DFT (PBEsol) gives Zn2Pt3Ti2 (R-3m, no. 166) an electronic DOS in a window of about ±0.2 eV centered on the Fermi energy of 0.580 states/eV per atom.
SCAN+rVV10 gives Ag4LaCaSi4 (P4/mmm, no. 123) an electronic DOS in a window of about ±0.4 eV centered on the Fermi energy of 0.263 states/eV per atom.
r²SCAN+D3(BJ) predicts that a bismuth atom occupying an antimony lattice site (BiSb) (site 1 of 3) in SbTe (P-3m1, no. 164) (1 out of 24) has a lattice parameter a of 4.301 angstrom, a cell length c of 24.27 angstrom, an average distance from the impurity site to the 6 nearest atoms of 3.135 angstrom and a relative change in volume per atom of 0.370 %.
DFT (PBEsol) predicts that Zn10Au3PdMg2 (Cm, no. 8) (remark: doubtful) has an E_mix (ref. MgPd2Zn5 and MgAu2Zn5, both Immm) of 3.407 meV atom⁻¹.
r²SCAN+SOC predicts that the CuRuYLa (110) surface (F-43m, no. 216) (9.8-Å-thick slab) has an E_vac − E_F of 2.90 eV.
sX-LDA gives SnInSr2 (P21/m, no. 11) an electronic DOS in a window of about ±0.2 eV centered on the Fermi energy of 0.542 states/eV per atom.
BEEF-vdW gives LaAg2Sn2 (P4/nmm) an electronic DOS in a window of about ±0.4 eV centered on the Fermi energy of 0.450 states/eV per atom.
DFT (PBEsol) gives Pt3SnTe8 (P-3m1, no. 164) a crystallographic density D_x of 9.347 g cm⁻³, a mean NN distance of 2.727 angstrom, a lattice parameter a of 8.188 angstrom, a cell length c of 5.278 angstrom, an average distance between Pt and its 6 nearest neighbours of 2.710 angstrom and an average distance between Sn and its 6 nearest neighbours of 2.932 angstrom.
DFT (r2SCAN) gives a nitrogen atom occupying a carbon lattice site (NC) (next to 6 Zr) in ZrTaCSn (P-3m1, no. 164) (1 out of 8) an electronic DOS in a window of about ±0.4 eV centered on the Fermi energy of 0.387 states/eV per atom.
hybrid DFT (HSE06) predicts that a mercury atom occupying a gallium lattice site (HgGa) in GaPt2Ti3 (P4/mmm, no. 123) (1 out of 4) has an electronic DOS in a window of about ±0.4 eV centered on the Fermi energy of 0.705 states/eV per atom.
hybrid DFT (HSE06) gives the MnBaP2Se8 (10-10) surface (P-3, no. 147) (10.5-Å-thick slab) a largest on-site spin moment of 3.869 μB.
SCAN predicts that a germanium atom occupying a silicon lattice site (GeSi) in chromium silicon telluride (CrSiTe3) (R-3, no. 148) (1 out of 6) has a net spin magnetization integrated over the cell of 18 μB and a largest on-site spin moment of 3.301 μB.
HSEsol predicts that MoMnAs (F-43m) has a theoretical band-gap energy of 0.00 eV.
DFT (LDA) gives a cobalt atom occupying a nickel lattice site (CoNi) (site 1 of 2) in Al4AgNi3 (P4/mmm, no. 123) (1 out of 12) an electronic DOS in a window of about ±0.4 eV centered on the Fermi energy of 0.387 states/eV per atom.
DFT (PBEsol) predicts that Au2RhSr8 (C2/m, no. 12) (remark: without LO-TO splitting) has a highest-frequency Γ mode without LO–TO splitting of 155 cm-1.
DFT (PBEsol) gives a neutral nitrogen vacancy (VN) (site 3 of 4) in Zr2HfN2O3 (Cm, no. 8) (32-atom supercell, elemental reference states) a ΔE_f of 4.34 eV.
DFT (PBEsol) gives a bromine atom occupying a tellurium lattice site (BrTe) (8-fold site) in PbTl4Te3 (I4/mcm, no. 140) (1 out of 12) a theoretical E_LUMO − E_HOMO of 0.000 eV.
rMS-RPBEl predicts that the SnPtMg2 (0001) surface (P63/mmc, no. 194) (12.6-Å-thick slab) has an E_vac − E_F of 2.55 eV.
PET-MAD-S 1.6 (machine-learned potential) predicts that Mo2Na8N4S3O (P1, no. 1) has a Debye temperature derived from elastic moduli of 291.9 K.
hybrid DFT (HSE06) gives the (100) surface of SrTcO3 (C2/m) (12.2 Å film) (remark: doubtful: it includes the strain energy of another functional's geometry) an E_surf of 0.44 J/m2.
DFT (PBEsol) gives a (110) film of Fe4PtNi (about 8 Å thick (on the ordered crystal's own axes)) an electronic DOS in a window of about ±0.2 eV centered on the Fermi energy of 1.081 states/eV per atom, a spin polarization near the Fermi level of -69.47 % and a largest on-site spin moment of 2.917 μB.
hybrid DFT (HSE06) gives the (11-20) surface of CoCu6Al (R-3m) (10.1 Å film) an electronic DOS in a window of about ±0.2 eV centered on the Fermi energy of 0.285 states/eV per atom and a largest on-site spin moment of 1.987 μB.
DFT (PBEsol) predicts that AgAu5Pd6 (P2/m, no. 10) has a lowest zone-center optical phonon frequency (negative if imaginary) of 66.52 cm-1.
PBEsol0 predicts that a neutral barium self-interstitial (Ba_i) in AuBaSbTe3 (P21/m, no. 11) (cell size N_atoms = 24) has a theoretical largest spacing between adjacent energy levels near the Fermi level of 0.552 eV and a theoretical E_LUMO − E_HOMO of 0.552 eV.
optB88-vdW gives MgCa2TeS2 (Immm, no. 71) (remark: doubtful) an effective mass of electrons of 0.47 m_e.
vdW-DF-C09 predicts that the Cu2P (101) surface (P4/nmm, no. 129) (12.2-Å-thick slab) has an E_vac − E_F of 4.72 eV.
DFT (PBEsol) gives a neutral strontium vacancy (VSr) in AuSr2 (Pnnm, no. 58) (24-atom host supercell, Au-rich regime) a ΔE_f of 1.19 eV.
hybrid DFT (HSE06) gives the ZnAgZr4 (110) surface (P4/mmm, no. 123) (6.9-Å-thick slab) a theoretical band-gap energy of 0.00 eV.
DFT (PBEsol) predicts that In2Ni (Fddd, no. 70) has a bulk elastic modulus of 98 GPa.
N12-SX gives the In4HgP4S (11-20) surface (R3m, no. 160) (8.3-Å-thick slab) a theoretical band-gap energy of 2.17 eV.
DFT (r2SCAN) predicts that TiHfN2 (P63/mmc, no. 194) has an enthalpy of formation of -1.88 eV atom⁻¹.
rVV10 predicts that a sheet of WSnS4 (Cm) (4 layers) has a cleaving energy of 0.42 J/m2.